| compound | symmetry | theory | remark | net magnetic moment [μB/atom] |
|---|---|---|---|---|
| ZrGeSb | P4/nmm | r2SCAN+rVV10 | - | 0.00 |
| monoclinic Zr$_{5}$VC$_{3}$ | #12 | DFT-r2SCAN | - | 0.00 |
| monoclinic HfSnO$_{4}$ | #13 | DFT-r2SCAN | - | 0.00 |
| cubic CuBC$_{4}$N$_{4}$ | #215 | DFT-r2SCAN | - | 0.00 |
| monoclinic Cr$_{3}$FeAs$_{4}$ | #10 | DFT-r2SCAN | - | 0.81 |
| tetragonal MgHgSn$_{2}$P$_{4}$ | #82 | DFT-r2SCAN | - | 0.00 |
| orthorhombic CdIn$_{2}$GeN$_{4}$ | #31 | DFT-r2SCAN | - | 0.00 |
| Chevrel-phase Mo$_{3}$Te$_{4}$ | - | DFT-r2SCAN | - | 0.00 |
| WC-type NbN | P-6m2 | DFT-r2SCAN | - | 0.00 |
| cubic La$_{4}$CoSn | #216 | DFT-r2SCAN | the magnetic order is undecided | 0.04 |
| NaBeSb | P63/mmc | DFT-r2SCAN | - | 0.00 |
| tetragonal Y$_{4}$In$_{2}$O | #139 | DFT-r2SCAN | - | 0.00 |